Crystal, Symmetry, Case, Functional, Total magnetic moment per atom [μ_B/atom]
Y2Mo2O7, Fd-3m, -, TASK, 0.36
Fe4PtMn3, C2/m, on the lattice of Fe4PtPd3, DFT (r2SCAN), 2.87
Fe2Mn3Pt, P-3m1, -1.2% biaxial strain in the (0001) plane, DFT (PBEsol), 1.81
CoCu3Al4, P4/mmm, -, rMS-RPBEl, 0.08
MnRh2Cd4, P4/mmm, -, BEEF-vdW, 0.00
MnCu5Sb, P4/mmm, -, OFR2, 0.60
Mo3VS8, P-6m2, at 3 GPa, rev-vdW-DF2+SOC, 0.04
CrAs3Se6S2, C2/m, -, hybrid DFT (HSE06), 0.20